First-principles data

Compound  System  Theory  Remark  Initial-state O 1s core-level binding energy shift relative to the O average in the defect-free film [eV]  Initial-state O 1s core-level shift (CLS) from the same atom's binding energy in the pristine structure [eV]
a-InGaZnO4 obtained at a quenching rate of 270 K ps⁻¹  O atom (bonded to 2 Ga and 1 Zn; 3.69 Å from the defect) at interstitial H (charge -1; as a hydroxyl; nearest metals Ga at 2.5 Å, In at 2.7 Å, Zn at 3.0 Å, In at 3.4 Å and In at 3.5 Å)  DFT-r2SCAN  not checked against measurements; a learned potential made the glass; it may ionize in a larger cell; metals trap two of the electrons, and in HSE06 such forms are almost never as stable as charge +1; without the cell's charged background, about 0.2 eV higher per unit of positive charge; with the core hole its sign may differ  0.30  0.30